Simulation summary

r2SCAN meta-GGA run on reduced-density amorphous InGaZnO4 (ρ = 5.53 g cm⁻³), In atom (bonded to 5 O at 2.01 to 2.22 Å), pristine structure from quench run 4 (remark: such values missed their lab check, which had only other elements; a learned potential made the glass; the sign means little, as η is near 1) finished: C_Q(¹¹⁵In) = -267 MHz, EFG tensor asymmetry = 0.96